{"formula": "Au6Ag5Ge", "sg": "C2/m", "case": "(010) surface, 8.6 Å film", "xc": "PBEsol", "work function [eV]": 4.6}
{"formula": "TaAl", "sg": "I41/amd", "case": "(101) surface, 10.7 Å film", "xc": "r2SCAN", "work function [eV]": 4.3}
{"formula": "AlIn2Sb3", "sg": "Pmmn", "case": "(010) face, 11.7 Å film", "xc": "r2SCAN", "work function [eV]": 4.2}
{"formula": "Hf4C3", "sg": "R-3m", "case": "(11-20) face, 6.5 Å film", "xc": "HSE06", "work function [eV]": 3.1}
{"formula": "SnGeIn4Te8", "sg": "C2/m", "case": "sheet, 1 layer", "xc": "rVV10", "work function [eV]": 5.3}
{"formula": "W5Mo4", "sg": "C2/m", "case": "(100) surface, 18.9 Å film", "xc": "HSE06", "work function [eV]": 3.9}
{"formula": "V2MgSe4", "sg": "C2/m", "case": "(010) face, 8.5 Å film", "xc": "r2SCAN", "work function [eV]": 4.7}
{"formula": "Al5AgTi4", "sg": "P4/mmm", "case": "(110) face, 4.0 Å film", "xc": "vdW-DF3-opt1", "work function [eV]": 4.0}
{"formula": "ZrHf4C2N3", "sg": "I4mm", "case": "(110) face, 6.8 Å film", "xc": "HSE06", "remark": "doubtful", "work function [eV]": 2.5}
{"formula": "Al4CuNi4Pt", "sg": "Amm2", "case": "(010) face, 7.6 Å film", "xc": "BEEF-vdW", "work function [eV]": 4.9}
{"formula": "TiHf3Te8", "sg": "R-3m", "case": "sheet, 2 layers", "xc": "rev-vdW-DF2", "work function [eV]": 5.0}
{"formula": "MnZr5Sb2", "sg": "I4/mcm", "case": "(100) face, 11.0 Å film", "xc": "HSE06", "remark": "doubtful", "work function [eV]": 4.0}
{"formula": "HfTi2C2N", "sg": "P3m1", "case": "(11-20) surface, 7.8 Å film", "xc": "HSE06", "work function [eV]": 3.5}
{"formula": "ReOF2", "case": "neutral V_{Re} in a sheet, 32-atom cell", "xc": "r2SCAN", "remark": "doubtful", "work function [eV]": 7.2}
{"formula": "BiSnSbTe4", "case": "Pb_{Bi} in a sheet, 1 in 4", "xc": "rVV10", "work function [eV]": 5.2}
{"formula": "AlGa2InIrCa", "sg": "Pmma", "case": "(001) face, 14.2 Å film", "xc": "PBEsol", "work function [eV]": 3.2}